Computed values

Calculations on Cd3Zn2Se3Te2 (R3m) (at 1 GPa) with r²SCAN yield a lattice constant a of 3.988 Å, a lattice constant c of 49.92 Å, a density of 6.956 g/cm³, a mean distance to the nearest neighbour of 2.806 Å, a shortest distance from Cd to its first shell of neighbours of 2.813 Å and a longest distance from Cd to its first shell of neighbours of 2.989 Å.
Calculations on Ti2CrIr2NiGa2 (P-4m2) with GGA-PBEsol yield a lattice constant a of 4.237 Å, a lattice constant c of 5.992 Å, a density of 11.28 g/cm³ and a mean distance to the nearest neighbour of 2.587 Å.